Simulation summary

- ordered BaGe0.5Si0.5 (space group Amm2): r²SCAN+rVV10 mean energy for a set of vacant lattice sites 1.35 eV
- PbSi2O6 (space group P-31m): PBE0 magnetization M 0.00 μ_B/atom
- LiHgZn3InS6 (space group P1): r²SCAN magnetization M 0.00 μ_B/atom
- BiCl3 (space group P6_3/mmc): r²SCAN+D4 formation energy per atom -1.11 eV per atom [experimental value: BiCl3 (phase not stated): formation enthalpy = -377 kJ/mol]
- InBe2LiTe4 (space group Pmn2_1): HSE06 magnetization M 0.00 μ_B/atom
- ZnCuSeCl(001) surface (space group Pmmn): HSE06, as a correction to r²SCAN+rVV10 (remark: the crystal distorts in a learned potential) HSE06 E_vac − E_VBM at the most stable surface 5.56 eV, HSE06 electron affinity 4.30 eV
- ScHfW3C5 (space group Pmn21): r²SCAN density 12.65 g/cc, E_compound − E_competing phases 14 meV/atom, E_coh per atom 7.70 eV per atom, electronic density of states at the Fermi level N(E_F) 0.32 per eV per atom
- PtSeO3 (space group C2/m): r²SCAN+rVV10 modulus of rigidity 32 GPa, Young's modulus E 79 GPa